Simulation summary

Al1 Ni3 O6 [P21/m, #11] by r2SCAN => bulk modulus B 144 GPa
LaPoF [P63/mmc], (10-12) surface by r2SCAN => surface energy γ 0.57 J/m2
Hg1 In2 O4 [Fd-3m, #227] by r2SCAN => largest principal effective mass of holes 3.99 m0, separation ΔE between the top valence band and the next lower band at the hole band edge 0.22 eV, minimum splitting between the top two valence bands near the VBM 0.00 eV, splitting between the spin-up and spin-down valence band maxima 0.00 eV
Mg6SiO8 [Fm-3m] by r2SCAN => highest principal lattice thermal conductivity (LTC) at room temperature from an r2SCAN phonon BTE calculation 16.98 W m-1 K-1, fraction of bulk lattice thermal conductivity retained at a grain size of 50 nm at room temperature (r2SCAN) 53.6 %
CrB-type niobium monoboride by isotropic Eliashberg theory in r2SCAN => Tc from the isotropic Eliashberg equations using r2SCAN with any SOC correction applied 0.0 K
Bi1 In2 Se1 [I41/amd, #141] by r2SCAN+rVV10 => rigidity modulus 25 GPa, tensile modulus 65 GPa
Li2NiO2F [C2/m], temperature: 300, grain: 50 by Boltzmann equation in r2SCAN+U => mean fractional linewidth ⟨Γ/ω⟩ at room temperature from the r2SCAN+U phonon Boltzmann equation 3.24 %, wave-like tunneling fraction of the lattice thermal conductivity at room temperature from the Boltzmann transport equation with r2SCAN+U 5.46 %
Al1 Cu2 Ga1 S4 [I-4, #82] by r2SCAN => density 3.96 g cm⁻³, formation energy ΔEcp relative to the most competing phases 1 meV/atom, atomisation energy per atom 4.09 eV/atom
Gd3 In1 O6 [Ia-3, #206] by HSE06 => calculated minimum direct band gap 3.71 eV, calculated electronic band gap Eg with SOC included 3.62 eV
C3 V4 [Cmmm, #65] by r2SCAN => average volume per atom 9.9 A^3/atom
Ca1 La2 O12 Sr2 Zr3 [P1, #1] by r2SCAN => density 5.59 g cm⁻³, formation energy ΔEcp relative to the most competing phases 24 meV/atom, atomisation energy per atom 6.82 eV/atom
Al3 Ir1 Sc3 Si2 [P-62m, #189] by r2SCAN => bulk modulus B 120 GPa
α-tantalum hemicarbide by r2SCAN => magnetization M 0.00 μB per atom
C2 N1 Ti3 [Immm, #71] by anisotropic Eliashberg theory in r2SCAN => anisotropic Eliashberg Tc (r2SCAN) 0.6 K
Cd1 Mg2 S4 Zn1 [Pmn21, #31], temperature: 300 by r2SCAN => highest principal lattice thermal conductivity (LTC) at room temperature from an r2SCAN phonon BTE calculation 9.61 W m-1 K-1, r2SCAN-BTE orientationally averaged lattice thermal conductivity at room temperature in the isotopically pure limit 8.29 W m-1 K-1, four-phonon (4ph) share of scattering among the phonons responsible for heat transport at room temperature from the Peierls–Boltzmann equation in r2SCAN 9.3 %, κ-weighted median phonon MFP (r2SCAN, BTE, 300 K) 176.8 nm, κph,a (300 K, r2SCAN BTE) 9.61 W m-1 K-1, r2SCAN lattice thermal conductivity κL in the b direction at room temperature from the phonon Boltzmann equation 6.51 W m-1 K-1
Ca1 O4 Y2 [Pnma, #62] by HSE06 => average volume per atom 13.8 A^3/atom
LaGaTe2 [R-3m] by r2SCANh (remark: without LO-TO splitting) => ω_max(Γ) 145 cm⁻¹
Ag2 Ga1 In1 S4 [I-4, #82], gap: HSE06, wavelength: 248, thickness: 500 by r2SCAN => calculated Kane energy parameter of the lowest vertical band-to-band transition 1.87 eV
Mg1 Ni4 O8 [R-3m, #166] by HSE06, on the structure from r2SCAN+U => HSE06 electronic dielectric constant 6.60
Al1 Re4 Ti5 [P4/m, #83], spin-orbit: if heavy by the Boltzmann equation for a metal (r2SCAN, scaled by Ziman's formula, with PBEsol's spin-orbit correction) => phonon-limited resistivity at 77 K from the Ziman formula (r2SCAN, including any spin-orbit correction) 4.39 uOhm cm
Sc2SbTe [R-3m] by r2SCAN => bandwidth of hyperbolic dispersion 0.00 eV, CIELAB chroma C*ab 2, L* value 65, a* -2, CIELAB yellow-blue coordinate b* -1, minimum ħω_p over polarizations 3.77 eV
Cd1 N1 Zr2 [P63/mmc, #194] by r2SCAN => magnetization M 0.00 μB per atom
Hf4 Ni1 P1 [I422, #97] by r2SCAN => RMS Fermi velocity vF,rms 2.34 10⁵ m/s
O14 Sr5 W3 [Cc, #9] by HSE06 => calculated electronic band gap 3.97 eV